| Compound | Symmetry | Method | Result |
|---|---|---|---|
| InVO₄ | Cmcm, no. 63 | r2SCAN | formation energy -2.28 eV atom⁻¹ |
| Cs₂Pt(TeO₃)Cl₂ | P-1, no. 2 | r2SCAN+rVV10 | formation energy -1.39 eV atom⁻¹ |
| Sr₂ScHf₂ON₄ | R3m, no. 160 | r2SCAN | bulk modulus 174 GPa |
| Ta3Au2N2 | P63/mmc | r2SCAN | volume per atom 13.7 Å3/atom |